We ran PBEsol on Al₃Sb₂P in Cmc2₁ and found that its lowest optical-branch frequency at the BZ center (negative for an imaginary mode) is 53.24 cm⁻¹. We ran MACE-MPA-0 (machine-learned potential) on FeCo₂PdNi₄ in P4̄m2 and found that its lowest optical-branch frequency at the BZ center (negative for an imaginary mode) is 128.8 cm⁻¹.